Computed values

| Formula | Symmetry | Method | G-modulus [GPa] | Modulus of elasticity [GPa] |
|---|---|---|---|---|
| HfNi3 | Pm-3m | r²SCAN | 92 | 239 |
| Ca3Mg3Te2O12 | R3, #146 | r2SCAN+rVV10 | 56 | 144 |
| CsRbPbS3 | P-1, #2 | r²SCAN | 5 | 14 |
| FeCoSi2 | P21, #4 | r²SCAN | 145 | 361 |
| HfSn3O8 | P2/m | r²SCAN | 101 | 261 |
| FeNi9Ga2 | P-3m1 | r²SCAN | 100 | 258 |
| MnFeIr2 | Cmcm, #63 | r²SCAN | 74 | 199 |
| sulvanite-type Cu3TaTe4 | - | r²SCAN | 23 | 56 |
| full-Heusler Pd2MnSn | - | r²SCAN | 36 | 99 |
| NaSr4B3N6 | Im-3m, #229 | r2SCAN+rVV10 | 45 | 115 |
| MgFeO2 | Pmmn, #59 | r2SCAN+U | 72 | 190 |
| Eu2Hf7N11 | C2/m, #12 | r²SCAN | 125 | 310 |
| Sr3W2O9 | C2/c, #15 | r²SCAN | 63 | 158 |
| Ba3MoN4 | Pbca | r²SCAN | 22 | 56 |
| Cu3O2(O2) | P-1, #2 | r2SCAN+U+rVV10 | 46 | 123 |
| LiScZr15O31 | P1, #1 | r²SCAN | 91 | 234 |
| Sn8W8O33 | P1 | r2SCAN+U | 46 | 115 |
| HoCuZn2O4 | P-3m1, #164 | r²SCAN | 40 | 110 |
| CsOs2As2 | I4/mmm, #139 | r²SCAN | 28 | 73 |
| Ta2NbO4(PO4)2F | P21/c, #14 | r2SCAN+rVV10 | 61 | 142 |
| BaRh2SiAs | Cmcm, #63 | r²SCAN | 44 | 112 |
| PdSiSe | Pca21, #29 | r2SCAN+rVV10 | 63 | 161 |
| Ti6PdGe | Pm-3, #200 | r²SCAN | 62 | 162 |
| BaAu2SnS4 | C2221, #20 | r²SCAN | 13 | 36 |
| PdTe2 | Pa-3, #205 | r²SCAN | 24 | 65 |
| La19Ni11O40 | P1, #1 | r2SCAN+U | 67 | 173 |
| ScW2Mo | P4/nmm, #129 | GGA-PBEsol | 83 | 212 |
| PbSnP4N8 | R3m, #160 | r2SCAN+rVV10 | 63 | 152 |
| Ti9Si5Te2 | P21/c, #14 | r²SCAN | 80 | 198 |
| Zn2AlAsSe2 | C222 | r²SCAN | 34 | 87 |
| Nb2Mo7RuB10 | P1 | r²SCAN | 192 | 476 |
| Sc6Ti21C26 | Fm-3m | GGA-PBEsol | 157 | 385 |